DFT results

[ωB97M-V//ωB97X-D3(BJ)] CoCl⁻ + NH2 channel of dissociative attachment to CoCl(NH2) in the gas phase (remark: not checked against measurements): thermochemical onset at 0 K = 1.92 eV
[PBE0-D3(BJ)//ωB97X-D3(BJ)] gas-phase dissociative electron attachment e⁻ + FeCpH → FeH + Cp⁻ (remark: not checked against measurements): thermochemical onset at 0 K = 1.95 eV
[CCSD(T)//ωB97X-D3(BJ)] C2H + F⁻ channel of DEA to gaseous C2HF, parent molecule: fluoroacetylene (remark: not checked against measurements): thermochemical onset at 0 K = 2.18 eV
[ωB97M-V//ωB97X-D3(BJ)] the gas-phase dissociative electron attachment e⁻ + GaClI → GaCl + I⁻ (remark: not checked against measurements): thermochemical onset at 0 K = -2.17 eV
[r2SCAN-D4//ωB97X-D3(BJ)] gas-phase dissociative ionization e⁻ + BH(OEt) → B(OEt) + H⁺ + 2 e⁻ (remark: not checked against measurements): thermochemical onset at 0 K = 16.24 eV
[B2GP-PLYP-D3(BJ)//ωB97X-D3(BJ)] dissociative (e,2e) reaction of gas-phase GeHI leading to neutral GeH and the I⁺ ion (remark: not checked against measurements): thermochemical onset at 0 K = 13.10 eV
[ωB97M-V//ωB97X-D3(BJ)] polar dissociation of an isolated BiBr2 molecule to BiBr⁺ and Br⁻ by electron impact (remark: not checked against measurements): thermochemical onset at 0 K = 7.00 eV
[r2SCAN-D4//ωB97X-D3(BJ)] the gas-phase ion-pair formation e⁻ + Te(NMe2)(OH) → Te(NMe2)⁺ + OH⁻ + e⁻ (remark: not checked against measurements): thermochemical onset at 0 K = 8.43 eV
[r2SCAN-D4//ωB97X-D3(BJ)] electron-impact polar dissociation of Au(NH3) gas to Au⁻ + NH3⁺ (remark: not checked against measurements): thermochemical onset at 0 K = 8.39 eV
[ωB97M-V//ωB97X-D3(BJ)] gas-phase ion-pair formation e⁻ + Zr(NH2)2(NMe2)2 → Zr(NH2)(NMe2)2⁺ + NH2⁻ + e⁻ (remark: not checked against measurements): thermochemical onset at 0 K = 8.95 eV
[r2SCAN-D4//ωB97X-D3(BJ)] NbH + H⁻ channel of DEA to gaseous NbH2 (remark: not checked against measurements): thermochemical onset at 0 K = 1.94 eV
[CCSD(T)//ωB97X-D3(BJ)] gas-phase dissociative electron attachment e⁻ + WO2(OMe) → WO(OMe) + O⁻ (remark: not checked against measurements): thermochemical onset at 0 K = 5.84 eV
[CCSD(T)//ωB97X-D3(BJ)] gas-phase electron-impact dissociative ionization e + B2Cl4 → BCl2⁺ + BCl2 + 2e, parent molecule: diboron tetrachloride (remark: not checked against measurements): thermochemical onset at 0 K = 11.65 eV
[CCSD(T)//ωB97X-D3(BJ)] the gas-phase dissociative electron attachment e⁻ + Al(iBu)2 → Al(iBu) + iBu⁻ (remark: not checked against measurements): thermochemical onset at 0 K = 1.66 eV
[ωB97M-V//ωB97X-D3(BJ)] gas-phase dissociative electron attachment e⁻ + MoCl(OMe) → MoCl + OCH3⁻ (remark: not checked against measurements): thermochemical onset at 0 K = 2.04 eV
[PBE0-D3(BJ)//ωB97X-D3(BJ)] polar dissociation of an isolated N2H molecule to N2⁺ and H⁻ by electron impact, parent molecule: diazenyl radical (remark: not checked against measurements; the neutral has a lower form): thermochemical onset at 0 K = 15.05 eV